ordered Ge$_{2.5}$Sn$_{1.5}$C$_3$ (space group #8) / HISS / density of states within about 0.4 eV of the Fermi level 0.143 states/eV per atom
ordered Cd$_{0.6}$Zn$_{0.4}$Se$_{0.4}$Te$_{0.6}$ (space group #160) / r²SCAN+D3(BJ) / calculated band gap 0.9 eV
Cs2AgAs (space group Cmcm), +4.5% biaxial strain in the (001) plane / r²SCAN+D4 (remark: without LO-TO splitting) / highest zone-center phonon frequency 209 cm⁻¹
Y$_2$NiGeO$_6$ (space group #148) / PET-OMat-S (machine-learned potential) / lowest optical phonon at the zone centre (negative if imaginary) 93.15 cm⁻¹
InKO$_2$ (space group #194), biaxial ε$_∥$ = +1%, (11$\bar{2}$0) plane / HSE06 / lowest optical phonon at the zone centre (negative if imaginary) 49.13 cm⁻¹
SnZnCu$_2$S$_2$Se$_2$ (space group #42) / r2SCAN / density 5.173 g/cm³ / mean distance to the nearest neighbour 2.352 Å / lattice constant a 7.794 Å / lattice constant b 7.878 Å / lattice constant c 11.15 Å / mean distance from the Sn site to its 4 nearest neighbours 2.513 Å
Zr2Ir3Cd2 (space group R-3m), -2.4% uniaxial strain along [1-100] / r2SCAN / lowest optical phonon at the zone centre (negative if imaginary) 71.71 cm⁻¹
In$_2$Ba (space group #194) / LDA / formation energy -0.6 eV per atom
Ga7N3SbAs3 (space group R3) / LDA (remark: doubtful: it includes the strain energy of another functional's geometry) / energy of mixing from Ga7N3As4 and Ga7N3Sb4 in the R3 structure 14.31 meV/atom
NiPd$_2$Ta (space group #123), biaxial ε$_∥$ = -3.6%, (001) plane / r2SCAN / net magnetic moment 0.2 μB per atom
Al$_3$Ru$_4$Zr (space group #123) / PBEsol / elastic constant C33 340.8 GPa / elastic constant C44 103.1 GPa / Poisson's ratio (Hill average) 0.296 / longitudinal speed of sound in a polycrystal 6.381 km/s / transverse speed of sound in a polycrystal 3.433 km/s / elastic Debye temperature 471.9 K
RbSbTe$_2$ (space group #160) / PET-MAD-S 1.6 (machine-learned potential) / formation energy -0.6 eV per atom
Ba3CaSe4 (space group Pm-3m) / GLLB-SC / mean electron effective mass 0.43 electron masses
PtPdGe$_2$ (space group #31) / HSE06 / formation energy -0.6 eV per atom
ordered Ti$_{0.75}$Zr$_{0.25}$C (space group #187) / PBEsol+DMFT / largest lasting moment of a d shell in the paramagnet 0.074 μB / largest instantaneous moment of a d shell 1.528 μB / mass enhancement of the quasiparticles 1.059
BiNO2F6 (space group Cmmm), at 6 GPa / SevenNet-l3i5+D3(BJ) (machine-learned potential) / volume 12 Å³ per atom
Ca2AuO2Br (space group R-3m), -1.5% biaxial strain in the (0001) plane / HSE06 / calculated band gap 4.0 eV
Cu$_4$YSi$_2$ (space group #139) / LDA (remark: doubtful: it includes the strain energy of another functional's geometry) / formation energy -0.2 eV per atom
GaLa$_2$Te (space group #166) / r2SCAN / resistivity times mean free path, ρλ (in the basal plane) 20.80 10⁻¹⁶ Ω m² / resistivity times mean free path, ρλ (along c) 70.05 10⁻¹⁶ Ω m²
Hg3GeS4 (space group P1) / MN12-SX / calculated smallest direct gap 2.360 eV
BiAgSr (space group #186), constrained to the CaAgBi lattice / HISS / calculated band gap 0.6 eV
Ir$_2$WTi$_3$ (space group #123) / r2SCAN / resistivity times mean free path, ρλ (along c) 28.44 10⁻¹⁶ Ω m²
InAg$_5$ (space group #189) / optB88-vdW / formation energy 0.0 eV per atom
Mo$_3$WNb (space group #63) / r²SCAN+SOC / density of states within about 0.4 eV of the Fermi level 0.445 states/eV per atom